Formula, Case, Method, Remark, Quadrupole coupling constant C_Q of ¹¹⁵In [MHz], η (EFG)
low-density a-InGaZnO4 (ρ = 5.24 g/cm³), "In atom (bonded to 4 O; 3.84 Å from the defect) at an O vacancy holding two H (charge 0; as two H on metals; the missing O was bonded to 2 Ga and 1 Zn; nearest metals Ga at 1.9 Å, Zn at 2.1 Å, Ga at 2.2 Å, In at 3.4 Å and Ga at 3.7 Å)", r²SCAN, "such values missed their lab check, which had only other elements; a learned potential made the glass", 350, 0.39